First-principles data

With PET-OMAD-S (machine-learned potential), we obtain for LiLaAg2 in P4/mmm (+0.8% uniaxial strain along [110]) a strain energy Es of 0.077 meV/atom and an applied uniaxial stress (σ > 0 for tension) of 0.136 GPa.

With DFT (PBEsol), we obtain for GaAl5Sb6 in Pmm2 a computed minimum vertical band gap of 1.025 eV.

Calculations on GaFe2N3 in Imm2, #44 with DFT (PBE) yield a computed band gap of 0.00 eV.

Calculations on an ultrathin sheet of ZnGeBr6 with DFT (PBEsol) yield an E_vac − E_CBM of 5.34 eV.